Simulation summary

Calculations on HfTe (P-6m2) (pressurized to 2 GPa) with HSE12s yield a density of states within about 0.2 eV of the Fermi level of 0.088 states/eV per atom.
With DFT-PBEsol, we obtain for PdPt$_{2}$Si (Fmmm) (using the Pt$_{2}$PdAl cell parameters) a density of states within about 0.2 eV of the Fermi level of 0.250 states/eV per atom.
With HSEsol+SOC, we obtain for MgYAl4 (Immm) a density of states within about 0.2 eV of the Fermi level of 0.322 states/eV per atom.
Calculations on N$_{3}$Ti$_{4}$ (Cmmm) (-0.75% strain applied along the [010] axis) with DFT-HSE06 yield a density of states within about 0.2 eV of the Fermi level of 0.386 states/eV per atom, an energy relative to the unstrained cell of 0.629 meV/atom and a uniaxial stress, positive in tension of -2.316 GPa.